Calculated properties

We ran r2SCAN on Cr$_{2}$InSi in P$\bar{1}$ and found that its average volume per atom is 16.1 Å^3/atom.